BiIrSb [P2$_1$/c]; r²SCAN with spin-orbit coupling; E$_{inv}$ (r2SCAN, negative for inverted bands) 0.51 eV
Bi2PoTe2 [C2/m]; r²SCAN with spin-orbit coupling; E$_{inv}$ (r2SCAN, negative for inverted bands) -0.87 eV
BaPbSn [P2/m]; r²SCAN with spin-orbit coupling; E$_{inv}$ (r2SCAN, negative for inverted bands) -1.89 eV
Mg$_3$N$_{12}$W$_7$ [P$\bar{3}$1m]; r²SCAN with spin-orbit coupling; E$_{inv}$ (r2SCAN, negative for inverted bands) -0.17 eV
AgBiCa [Pnma]; r²SCAN with spin-orbit coupling; E$_{inv}$ (r2SCAN, negative for inverted bands) -0.38 eV
ferrous sulfide (FeS) [P4/nmm]; r²SCAN with spin-orbit coupling; E$_{inv}$ (r2SCAN, negative for inverted bands) 0.53 eV